Calculated properties

r2SCAN meta-GGA gives triclinic I2 O4 Rb1 Sb3 in P1 an E_form of -1.28 eV per atom. r²SCAN+rVV10 predicts that Li2MgSnTe4 in I-4 has an E_form of -0.77 eV per atom. r2SCAN meta-GGA gives orthorhombic Ag1 Cs1 O2 in Cmcm an E_form of -0.77 eV per atom. r2SCAN meta-GGA predicts that Li3Sn4 in Im-3m has an E_form of -0.21 eV per atom. r²SCAN+rVV10 gives rhombohedral S1 Se3 Sr4 in R-3m an E_form of -2.41 eV per atom. r2SCAN meta-GGA predicts that NaYS4 in P4/nbm has an E_form of -1.38 eV per atom. r2SCAN meta-GGA gives hexagonal Ga1 Mg1 Pd1 in P63/mmc an E_form of -0.56 eV per atom. r²SCAN+rVV10 gives tetragonal Ba1 Nb2 O6 Ti2 in P4/mmm an E_form of -2.94 eV per atom.